Calculated properties

## Zn8Ni4Y (space group C2/m, no. 12), C_i^× center, 26-atom simulation cell
r²SCAN results
density of electronic states g(E) within roughly 0.4 eV on either side of the Fermi level: 0.446 states/eV per atom

## CaTi2O4-type Al2MgO4, Co_Al center, substitution level 1/20
r2SCAN+rVV10 results
remark: doubtful
calculated largest eigenvalue gap in the neighborhood of the Fermi level: 2.412 eV

## ScTiIr (space group Pnma), (100) surface, 9.7 Å film
r²SCAN results
work function: 3.0 eV

## AlGa2N3 (space group Cmc21), (100) surface, 9.5 Å film
HSE06@PBE results
conduction band minimum below the vacuum level: 3.3 eV